Crystal; Symmetry; Functional; Result
hexagonal LuFe₄B; P6/mmm, hexagonal; r2SCAN; "Lu 5d partial density of states at the Fermi level per eV per Lu atom 0.25; Lu 4f partial density of states at the Fermi level per eV per Lu atom 0.003; Fe 3d partial density of states at the Fermi level per eV per Fe atom 0.34; B 2p partial density of states at the Fermi level per eV per B atom 0.19"
orthorhombic Er₂Ru₃Ge₅; Ibam, orthorhombic; r2SCAN; "Er 5d partial density of states at the Fermi level per eV per Er atom 0.12; Ru 4d partial density of states at the Fermi level per eV per Ru atom 0.21; Ge 4s partial density of states at the Fermi level per eV per Ge atom 0.010; Ge 4p partial density of states at the Fermi level per eV per Ge atom 0.087"